At the DFT-HSE06 level, a vacant O site with NH introduced, near the interface of amorphous Al2O3 on amorphous In3GaZn2O8 (d_int = 0.4 Å (in a-In3GaZn2O8, from interface #1)) (remark: one site in one model; the passivant doesn't stay bonded at the defect; its depth differs with its charge; this method missed its lab check) shows a 14N isotropic hyperfine interaction at the main spin-bearing atom, charge state +4 of 24.7 MHz.
According to DFT-HSE06, V_Ga near the interface of SiO2 on polar Al0.25Ga0.75N surfaces (Al0.25Ga0.75N side of interface 2, the N-face (000-1) of Al0.25Ga0.75N facing SiO2, 1.2 Å in, 4 N neighbours) (remark: one site in one model; the defect moves or rebonds away from this site; this method missed its lab check) has a 14N isotropic hyperfine interaction at the main spin-bearing atom, charge state -2 of 29.5 MHz.
According to DFT-HSE06, substitutional N on an O site near the amorphous Al2O3/amorphous InGa3Zn2O8 interface (site in the amorphous InGa3Zn2O8 film, 1.1 Å off interface 1, bonds to 2 gallium and 1 indium) (remark: one site in one model; its depth differs with its charge; this method missed its lab check) has a 14N isotropic hyperfine interaction at the main spin-bearing atom, charge state +4 of 49.7 MHz.
At the DFT-HSE06 level, a Ga vacancy near the interface of Si3N4 on the polar faces of Al0.25Ga0.75N (0.7 Å into the Al0.25Ga0.75N from interface 1, the metal face, (0001), of Al0.25Ga0.75N against Si3N4, at a site bonded to 4 N) (remark: one site in one model; this method missed its lab check) shows a 14N isotropic hyperfine interaction at the main spin-bearing atom, charge state -2 of 28.5 MHz.
According to DFT-HSE06, an O vacancy with 2 N in place of 2 O beside it near the interface of amorphous ZrO2 on amorphous Al2O3 (0.1 Å into the amorphous Al2O3 from interface 1) (remark: one site in one model; involves a charge at which two N have bonded as N2 or its anion; this method missed its lab check) has a 14N isotropic hyperfine interaction at the main spin-bearing atom, charge state +3 of 22.8 MHz.